Computed values

CaAg2TeSe4 (Imma), neutral Ag vacancy (site 1 of 2), 32-atom cell, from the pure elements by BEEF-vdW (remark: doubtful: it includes the strain energy of another functional's geometry) => formation energy 0.51 eV
Al<sub>2</sub>CoHf(001) surface (Cmcm), 9.9 Å film by DFT-r2SCAN => surface energy per unit area 2.17 J/m^2
Zn<sub>2</sub>La<sub>3</sub>(101) surface (I4/mmm), 11.0 Å film by DFT-r2SCAN => work function Φ 3.16 eV
ordered In<sub>0.8</sub>Ga<sub>0.2</sub>P (I-4), neutral P-on-In antisite defect (PIn), 30-atom cell by DFT-PBEsol => computed largest E<sub>g</sub> near the Fermi energy 0.411 eV, computed energy gap between occupied and unoccupied states 0.411 eV; vs lab value: undoped In0.8Ga0.2P (alloy, F-43m): band gap = 1.54 eV (single crystal, 300 K, direct, absorption)
Ga<sub>2</sub>ZnCuLa(100) surface (I-4m2), 4.3 Å film by DFT-PBEsol => computed band-gap energy 0.00 eV
MgSr<sub>3</sub>O (Pm-3m), neutral Sr vacancy defect (VSr), 40-atom cell, from the pure elements by SevenNet-0 (machine-learned potential) => formation energy 0.91 eV
niobium(IV) sulfide (P-6m2), 2D form, 1 layer by DFT (LDA) => formation energy -1.20 eV atom⁻¹
ordered In<sub>0.2</sub>Al<sub>0.8</sub>As<sub>0.2</sub>P<sub>0.2</sub>Sb<sub>0.6</sub> (Cm) by MS2 (remark: doubtful: it includes the strain energy of another functional's geometry) => formation energy -0.32 eV atom⁻¹